Calculated properties

BeP2 (space group C2/c), element: P
functional: r2SCAN, initial state alone
mean initial-state P 2p3/2 core-level binding energy: 128.13 eV
largest initial-state P 2p3/2 core-level shift between any two sites: 0.25 eV